Computed values

[TASK] interstitial O near the interface of monoclinic ZrO2(001) on amorphous SiO2, 3.6 Å into the monoclinic ZrO2 from interface 1, bonded to 1 O + 3 Zr at charge +2, bonded to 3 Zr at charge -2 (remark: one site in one model; a metastable level in HSE06; includes a wider rearrangement of the stack; the defect moves or rebonds away from this site; its depth differs with its charge; the same calculation in HSE06 missed its lab check): thermodynamic transition level ε(-1/-2) referenced to the valence band maximum of monoclinic ZrO₂ = 0.37 eV
[transition-state theory on r²SCAN+rVV10] clean bixbyite-type Y₂O₃(111), etch step *OH + *OH → *O + H2O(g) (H2O forming from OH and a neighbouring OH; once the site has reacted with 2 HBr), 1.94 nm² cell (remark: not checked against measurements; the initial surface may have a lower form; the products lie above the transition state; the saddle may be that of another motion): log10(k/s⁻¹) for barrier crossing at 25 °C = -24.2, log10(k/s⁻¹) for barrier crossing at 250 °C = -8.1, log10(k/s⁻¹) for barrier crossing at 600 °C = 0.5
[r2SCAN meta-GGA] Al₇ScN₈ [Cm], silver substitutional on aluminum, an ordered alloy, on the 2a site with 4 N neighbours at a mean 1.91 Å: Ag–N nearest-neighbour bond length for charge -2 = 2.25 Å, Δr(Ag) from the lattice site, q = -2 = 0.16 Å
[HSE06 hybrid DFT] near-interface O interstitial in the o-Hf₀.₅Zr₀.₅O₂(100)/a-SiO₂ stack, 5.6 Å into the orthorhombic Hf0.5Zr0.5O2 from interface 2, bonded to 2 Hf + 1 O at charge 0, bonded to 2 Hf + 1 Zr at charge -2 (remark: one site in one model; this method missed its lab check; includes rebonding): ΔQ (0/-2) = 7.4 amu^½ Å
[r²SCAN+rVV10] hydrogen-terminated silicon (100)-(2×1) with one hydrogen atom at each end of every dimer, band of the rock of CH3 bonded to C (mixed with the skeletal bend at Mo bonded to three N and Si; skeletal bend at C bonded to three C and N; the 4th highest in wavenumber of 5 such; one mode per cell) at the reacting site after the step Si-H* + Mo(NtBu)2(NMe2)2 → Si-Mo(NtBu)2(NMe2)* + HNMe2, 1.2 nm² cell (remark: not checked against measurements; the product may have lower forms): infrared band strength per cell for out-of-plane polarisation = 0.0 km/mol
[HSE06 hybrid DFT] B on Si's site with added H near the interface of pseudomorphic Si0.75Ge0.25 on Si(001), 7.6 Å into the Si0.75Ge0.25 from interface 1 (remark: one site in one model; the passivant doesn't stay bonded at the defect): net spin polarization N↑ − N↓ in charge state -1 = 1 μB, highest Hirshfeld atomic spin density, on H, q = -1 = 0.16 μB
[RPBE on r²SCAN+rVV10 geometries] a shorted capacitor of polar (Pca21) Hf0.5Zr0.5O2 (001) between Ti-ended TiN(111) electrodes, 8 cation planes thick, ordered alloy, rock-salt TiN strained to fit the film, abrupt single-domain model, polarization counted from cubic fluorite, with Hf in place of all the outermost cations at its top interface (remark: not checked against measurements): polarisation-induced change in mean electron barrier Δφn (both interfaces, up state minus down state) = 0.32 eV, ΔE (Pup state minus P_down state) = 0.02 J m⁻²
[ωB97M-V/C-PCM//B3LYP-D4] water-induced splitting of the B(OH)₂-OSi(OH)₃ cluster (borosilicate glass model) at its B-O linkage in aqueous medium, 2 further explicit waters, in pure water, an alternative to the lowest path found, associative path (remark: this method missed its lab check): Gibbs free energy barrier at 25 °C (largest rise from the reactants or any preceding minimum) = 79.1 kJ mol⁻¹
[PBEsol ΔSCF on r²SCAN+rVV10 geometries] Mo(110)-(2×1) with 0.5 ML of O in threefold hollow sites, surface O atom (bonded to 3 Mo, and to Ti of the adsorbate; 0.1 Å above the adsorbate-free surface's top heavy atom; one of 2 alike) beside reacted Ti(OiPr)4 (split into C9H21O3Ti (on Mo and O) and C3H7O (on Mo)), coverage 0.55 per nm² (remark: its lab check passed, but had no case like this; other products may be lower): O 1s core-level binding energy relative to EF (calibrated against one experimental peak) = 530.83 eV
[r²SCAN+rVV10 on r²SCAN geometries] antimony [R-3m], cleavage on the (01-12) plane, A7 structure, cut between atomic planes 2.92 Å apart (remark: not checked against measurements): unrelaxed cleavage energy (total for both faces) = 1.23 J m⁻², rigid-block cohesive strength estimated at the separation of maximum traction in r2SCAN = 7.84 GPa
[r²SCAN+rVV10] am-InGaZnO₄ with a surface OH concentration of 6.9 per nm², C atom (in C3H10NOSn; bonded to 3 H and Sn) of the adsorbed product of the step O-SnMe(NMe2)2* + H2O → O-SnMe(NMe2)(OH)* + HNMe2 (earlier: SnMe(NMe2)3 binds at O-H and loses NMe2 as HNMe2), coverage 0.86 per nm² (remark: one small patch, and a learned potential made the glass; the surface is metastable, as it has a lower form; the product may have lower forms): carbon–hydrogen bond length = 1.09 Å, carbon–tin bond length = 2.13 Å, vertical offset Δz from the highest non-H atom of the pre-adsorption surface = 2.6 Å
[r2SCAN meta-GGA] osmium [P6₃/mmc], substitutional scandium: Bader charge on Sc = 1.53 e, Sc site moment, m(Sc) = 0 μB, V_rel = 4.0 Å^3, d_min(Sc-Os) = 2.73 Å
[HSE06 on r²SCAN geometries] indium zinc oxide (amorphous, 1 In per 3 Zn), H atom (neighbours In at 1.73 Å (which has 5 O), Zn at 1.73 Å (3 O); nearest O at 2.23 and 2.53 Å) at an O vacancy with one H 3.4 Å away (charge -1; as H on metal; the missing O was bonded to 3 In and 1 Zn; the metals nearest to the vacant site are In at 1.7 Å, Zn at 2.0 Å, Zn at 2.2 Å, Zn at 2.7 Å and Zn at 3.0 Å) (remark: such values missed their lab check, which had only other elements; a learned potential made the glass; it may ionize in a larger cell; metals trap two of the electrons, and in HSE06 such forms are almost never as stable as charge +1): quadrupolar coupling C_Q(²H) = 0.084 MHz, η (EFG) = 0.20
[LAK on r²SCAN geometries] amorphous multicomponent oxide with In, Ga and Zn cations in a mole ratio of 2:1:3, O atom (neighbours Ga at 1.87 Å (which has 5 O), Zn at 1.95 Å (4 O), In at 2.03 Å (5 O); 2.87 Å from the defect) at interstitial H (charge -1; as H on metal; nearest metals Zn at 1.5 Å, Zn at 1.8 Å, Zn at 1.9 Å, Zn at 2.9 Å and Zn at 3.4 Å) (remark: such values missed their lab check; a learned potential made the glass; usually not the lowest form at this charge; includes a lasting rearrangement of the glass): nuclear quadrupole coupling constant C_Q of ¹⁷O = 3.82 MHz, η (EFG) = 0.31
[r2SCAN meta-GGA] zinc selenide, rhenium substitutional on zinc (remark: this charge state isn't settled): Re–Se nearest-neighbour bond length for charge 0 = 2.57 Å, Δr(Re) from the lattice site, q = 0 = 0.02 Å
[r²SCAN molecular dynamics] aluminum antimonide [F-43m], recoiling Al atom, bonded to 4 Sb, 144-atom cell at 0 K, kicked along [0.34 0.92 -1], 49° from pointing at a bonded neighbour, on a line that passes 1.1 Å from the Al atom 4.2 Å ahead, one trajectory after a recoil of 7.57 eV: PKA displacement at t = 404.6 fs = 5.36 Å, PKA displacement at t = 609.13 fs = 5.18 Å
[r²SCAN+rVV10//rev-vdW-DF2] the reaction Sc(Me-amd)2* → Sc(Me-amd)* + Me-amd* on Sc/Si-terminated ScSi(010) (axes c < a < b), Me-amd: N,N'-dimethylacetamidinate (remark: the same calculation in rev-vdW-DF2 missed its lab check; the saddle has no imaginary mode on a rigid slab; the barrier may be too low, as DFT didn't follow the whole path; the saddle is mainly another motion than the bond's breaking): barrier height from the adsorbed reactant to the transition state = 2.84 eV
[r2SCAN meta-GGA] amorphous-phase Ga₂O₃, Ga atom (bonded to 5 O; to 4 O without the defect; 3.90 Å from the defect) at interstitial H (charge -1; as H on metal; nearest metals Ga at 1.6 Å, Ga at 1.8 Å, Ga at 3.3 Å, Ga at 3.3 Å and Ga at 3.4 Å) (remark: such values missed their lab check; a learned potential made the glass; usually not the lowest form at this charge): ⁷¹Ga quadrupolar coupling constant C_Q = 22.6 MHz, η (EFG) = 0.29
[B3LYP-D4/C-PCM] the aqueous cleavage of the Si-O bond of Si(CH3)(OH)2-OSi(OH)3 (a cluster model of a low-k organosilicate) by water (helped by NH3), 3 further explicit waters, etchant at 1 mol/L, associative path (remark: this method missed its lab check): ΔG at 25 °C from the lower to the upper of the two points defining the ωB97M-V barrier = 65.8 kJ mol⁻¹
[HSE06 hybrid DFT] rutile tin dioxide [P4₂/mnm], tin vacancy, net spin 0 μB at charge 0 and 1 μB at charge -1, in a metastable form at charge 0 (remark: the same atoms are lower as another defect; one vibration describes it poorly; from an extrapolated curve; such values missed their lab check): Huang–Rhys S of the final charge state 0 after a vertical transition at the geometry of charge state -1 = 23, Huang–Rhys S of the final charge state -1 after a vertical transition at the geometry of charge state 0 = 100
[LAK on r²SCAN geometries] indium zinc oxide (amorphous, 5 In per 1 Zn), In atom (bonded to 6 O; 2.88 Å from the defect) at interstitial H (charge +1; as a hydroxyl; nearest metals In at 2.6 Å, In at 2.8 Å, In at 2.9 Å, In at 2.9 Å and In at 3.1 Å) (remark: such values missed their lab check, which had only other elements; a learned potential made the glass): quadrupole coupling constant C_Q of ¹¹⁵In = 135 MHz
[rev-vdW-DF2 with HSE06 band edges] Al₄Sb₃As [P-43m], bismuth substitutional on aluminum, an ordered alloy, with the pure elements as reservoirs (remark: not checked against measurements): defect formation energy E^f for a mid-gap Fermi level = 1.77 eV, most stable charge state with the Fermi level at midgap = 0.00 e
[one-shot HSE06 on r²SCAN+rVV10 orbitals and geometries] a free-standing (101) film of 6 cation layers cut from tetragonal (P42/nmc) Hf0.5Zr0.5O2, indexed on a 3.6 × 3.6 × 5.2 Å cell, Hf and Zr in alternate planes, with 2 H2O taken up on each face, doped with 2 N for O and 1 O vacancy per 45 Å² cell, dopants in the second cation layer at the face with the higher vacuum level before doping (remark: not checked against measurements; includes a lasting rearrangement of the host): ΔE_sol (reactant NH₃, product H₂O) = 2.400 eV per N
[DD-PBE0 on HSE06 geometries] h-boron nitride, complex of a boron-on-nitrogen antisite and an oxygen substitutional on nitrogen, at the measured lattice, charge 0, spin 1/2, about C1 symmetry, nucleus: B with 2 N at 1.44 to 1.46 Å and 1 B at 1.57 Å, 1.57 Å from the atom with the most spin: ¹¹B Fermi contact term A_iso = -14.9 MHz, ¹¹B anisotropic hyperfine constant b (A∥ = a + 2b) = 4.44 MHz, e²qQ/h for ¹¹B = 4.50 MHz, Voronoi spin population of the atom = 0.080 electrons